First-principles data

We ran LC-ωPBE-D3(BJ)/SMD//B3LYP-D4 with no outer waters on the aqueous conversion of [Fe(OH)2(H2O)4]⁺ (distorted octahedral, sextet) to [Fe(OH)2(H2O)3]⁺ (trigonal bipyramidal, sextet) (balanced by liquid water) (remark: not checked against measurements) and found that its change in standard Gibbs free energy at 25 °C is 0.6 kJ/mol.
We ran DD-PBE0 on HSE06 geometries on interstitial H adjacent to a Si-on-N antisite defect (H_i–Si_N) in beta-silicon nitride (P6_3/m) (q = +1, S = 1/2, 3-fold coordinated N site with a mean Si–N distance of 1.74 Å, approximate Cs symmetry) (remark: this charge is never the stable one) and found that its total spin population on the H atoms is 0.00 electrons, its total spin population on the N atoms is 0.39 electrons and its total spin population on the Si atoms is 0.61 electrons.
When gaseous MoCpH(CO)3 (name: tricarbonyl(cyclopentadienyl)hydridomolybdenum) is calculated with binary-encounter-Bethe (BEB) theory on Hartree-Fock orbitals with an ωB97M-V threshold (remark: not checked against measurements; Hartree-Fock's electronic state may differ from DFT's), the ionization rate constant Kiz for Maxwellian electrons at Te = 2 eV is 8.5e-16 m³/s, the ionization rate constant Kiz for Maxwellian electrons at Te = 3 eV is 5.4e-15 m³/s, the ionization rate constant Kiz for Maxwellian electrons at Te = 5 eV is 3e-14 m³/s and the ionization rate constant Kiz for Maxwellian electrons at Te = 10 eV is 1.5e-13 m³/s.
We ran harmonic transition-state theory on RPBE//rev-vdW-DF2 on CHCCHCC* → CCHCC* + CH* on Ru(0001) and found that its log₁₀ of the forward rate constant kf (s⁻¹) at 200 °C is 0.7, its log₁₀ of the forward rate constant kf (s⁻¹) at 300 °C is 2.9, its log₁₀ of the forward rate constant kf (s⁻¹) at 400 °C is 4.5 and its log10 of the site-normalized backward rate constant in s⁻¹ at unit coverages, 300 °C is 3.1.
We ran r2SCAN+rVV10 on w-AlN:Sc with Sc at 33.3% of cation sites ((0001) layer biaxially strained by -2%, one quasi-random Al32Sc16N48 structure, one polar domain) (remark: not checked against measurements) and found that its effective piezoelectric coefficient d33,f of a clamped film along the film normal is 6.85 pm/V.
When a surface Co atom (bonded to 7 Si, and to B of the adsorbate; 0.6 Å below the adsorbate-free surface's top heavy atom) beside intact adsorbed BCl3 on clean Si-Co-Si trilayer-terminated CoSi2(111) (surface coverage 0.91 nm⁻²) is calculated with RPBE ΔSCF on r2SCAN+rVV10 geometries (remark: its lab check passed, but had no case like this; its calibration, in a metal, may not carry over; at best metastable, as a reacted form is lower), the binding energy of the Co 2p3/2 photoemission line (zero at the Fermi level, calibrated using one measured line) is 778.96 eV.
When the reactant complex of the gas-phase reaction HfCpCl3 + cyclo[NHSiH2NHSiH2] → Hf(NHSiH2NHSiH2(cyclo[CHCHCHCHCH]))Cl3 (singlet; second reactant: a molecular model of a silazane ring of two Si; surface modeled: silicon nitride) is calculated with PW6B95-D3(BJ)//ωB97X-D3(BJ) (remark: not checked against measurements; a structure keeps a stray imaginary mode), the H_rel (298 K, separated reactants as zero) is -65.2 kJ/mol.
When substitutional P on the Si site (P_Si) in low quartz (silica) (total spin moment of 1 μB in the 0 charge state and 0 μB in the -1 charge state, with a metastable structure in the -1 charge state) is calculated with hybrid DFT (HSE06) (remark: one charge is never the lowest (negative U); such values missed their lab check), the E_rel (q = 0, from the q = -1 geometry) is 1.98 eV, the Huang–Rhys factor S for relaxation in charge state 0 from the geometry of charge state -1 is 38, the ħω_eff, charge state q = 0, along the 0/-1 configuration coordinate is 46 meV, the E_rel (q = -1, from the q = 0 geometry) is 2.10 eV, the Huang–Rhys factor S for relaxation in charge state -1 from the geometry of charge state 0 is 40 and the ħω_eff, charge state q = -1, along the 0/-1 configuration coordinate is 47 meV.
When a surface Co atom (bonded to 9 Co, and to Mo of the adsorbate; 0.1 Å below the adsorbate-free surface's top heavy atom) beside reacted MoOCl4 (split into Cl2MoO (on Co) and 2 × Cl (on Co)) on adsorbate-free Co (0001) facet (surface coverage 1.19 nm⁻²) is calculated with r2SCAN ΔSCF on r2SCAN+rVV10 geometries (remark: its lab check passed, but had no case like this; other products may be lower; about the mean of a spin-split line), the Co 2p3/2 relative binding energy (substrate line set to zero) is 0.32 eV, the initial-state component of the Co 2p3/2 binding energy shift with respect to the substrate line is 0.16 eV and the final-state component of the Co 2p3/2 CLS (referenced to the substrate line) is 0.16 eV.
When the reaction Ni(EtCp)2* → Ni(cyclo[C(CHCH3)CHCHCHCH])(EtCp)* + H* on Si-terminated NiSi2(111) is calculated with harmonic transition-state theory on RPBE//rev-vdW-DF2, the log₁₀ of the forward rate constant kf (s⁻¹) at 200 °C is 8.2, the log₁₀ of the forward rate constant kf (s⁻¹) at 300 °C is 9.1, the log₁₀ of the forward rate constant kf (s⁻¹) at 400 °C is 9.7, the log10 of the site-normalized backward rate constant in s⁻¹ at unit coverages, 300 °C is 11.3 and the log10 γ at 300 °C, γ = reaction probability per gas-surface collision is -10.7.
When HNO⁻ formation by electron attachment to gas-phase H2NO with loss of a neutral hydrogen atom is calculated with CCSD(T)//ωB97X-D3(BJ) (remark: not checked against measurements), the Eth (thermochemical, 0 K) is 2.31 eV.
When substitutional Si on the P site (Si_P) in zinc blende aluminum phosphide (F-43m) is calculated with hybrid DFT (HSE06) (remark: not checked against measurements), the most positive thermodynamically stable charge state is 1 e and the lower limit of the stable charge states is -1 e.
We ran DFT (r2SCAN) on C2/m β-Ga2O3 with 1.67% Zr substitution on the Ga sublattice (6.3×10²⁰ dopants/cm³) (uncharged dopants in a regular array, each next to 6 oxygen atoms, r2SCAN lattice as before doping, SOC ignored) (remark: the same calculation in HSE06 missed its lab check) and found that its εF − εv is 3.839 eV, its blue shift of the absorption edge is 0.882 eV, its electron Drude effective mass is 0.395 mₑ and its unscreened plasma energy ħω_p is 1.49 eV.
We ran DFT (r2SCAN) on a Si dangling bond back-bonded to three Si atoms near the HfO2/Si(001) interface (0.6 Å into the Si from interface 1, the upper (001) face of Si against HfO2, total charge 0, reaction: Si• + H2 → Si-H + H) (remark: one path at one site in one model; the released atom ends up bonded, not free; the same calculation in HSE06 missed its lab check) and found that its forward activation energy is 1.03 eV, its reverse barrier is 0.74 eV and its energy of the final state relative to the initial state is 0.30 eV.
When an O atom (bonded to 1 In, 1 Ga and 1 Zn at 1.82 to 2.23 Å) in In-Ga-Zn oxide (amorphous, 4:2:3 metal atomic ratio) (defect-free, melt-quenched sample 2) is calculated with DFT (r2SCAN) (remark: such values missed their lab check; a learned potential made the glass; the sign means little, as η is near 1), the C_Q(¹⁷O) is 4.76 MHz and the electric field gradient asymmetry parameter is 1.
We ran ωB97M-V//r2SCAN+rVV10 on the reaction Ca* + 2 Hacac(g) → Ca vacancy holding 2 H + Ca(acac)2(g) at a top Ca atom (originally bonded to 5 O) on pristine CaO(100) surface (1.37 nm² surface cell) (remark: r2SCAN+rVV10 missed its lab check on which materials etch) and found that its total reaction energy per atom removed is -0.56 eV.